Computed values

DFT-PBEsol predicts that a Vac_Ni⁰ center (site 1 of 2) in IrNi2PtSi4 (space group Pm) (calculated in a cell of 32 atoms) has a N(E) within ~0.4 eV of EF of 0.276 states/eV per atom. DFT-PBEsol gives CoNiSi4 (space group P4/mmm) (remark: doubtful) a N(E) within ~0.4 eV of EF of 0.200 states/eV per atom. DFT (r2SCAN) gives a neutral Fe interstitial in ilmenite TiFeO3 (space group R-3) (40-atom cell) a N(E) within ~0.4 eV of EF of 0.356 states/eV per atom, a spin polarization near EF of -93.68 %, a total spin magnetic moment of the cell of 34 μB and a maximum local spin moment of 3.405 μB. SCAN gives C5GeSi4Sn2 (space group Cm) a N(E) within ~0.4 eV of EF of 0.100 states/eV per atom. DFT (r2SCAN) predicts that a neutral C interstitial in Ti2HgC2 (space group P4mm) (40-atom cell) has a N(E) within ~0.4 eV of EF of 0.307 states/eV per atom. r2SCAN+SOC gives As substituting for Si (next to 3 Hf, 2 Si and 4 Ti) in HfTiSi2 (space group Pmn21) (1 in 16) a N(E) within ~0.4 eV of EF of 0.323 states/eV per atom. DFT-PBEsol predicts that a Mn_Ti center (next to 2 C and 4 N) in CN4Ti5 (space group I4/m) (6.67% Mn substitution) has a N(E) within ~0.4 eV of EF of 0.440 states/eV per atom, a spin polarization near EF of 5.85 %, a total spin magnetic moment of the cell of 2.256 μB and a maximum local spin moment of 2.174 μB. DFT-PBEsol predicts that an O_N center (site 2 of 3) in HfN5Ti4 (space group R-3m) (site fraction 1/20) has a N(E) within ~0.4 eV of EF of 0.384 states/eV per atom.